We ran PBEsol on CdSr$_2$RhO$_5$ (Immm) (-0.75% (001) biaxial strain) and found that its density of states within about 0.2 eV of the Fermi energy is 0.282 states/eV per atom, its total energy per atom referenced to zero strain is 1.342 meV atom⁻¹ and its ⟨σ$_∥$⟩ (tension positive) is -1.904 GPa.